Calculated properties

F-43m GaAs host with magnesium incorporated at 3.12% of the gallium lattice positions (6.9×10²⁰ cm⁻³), periodic array of neutral dopants, at the undoped r2SCAN lattice, site symmetry -43m
functional: r2SCAN
remark: not checked against measurements
mean radius R1 of the first coordination shell of Mg: 2.534 Å
Mg displacement from the substitutional site: 0.00 Å
avg. NN bond length of the replaced host atom (undoped): 2.454 Å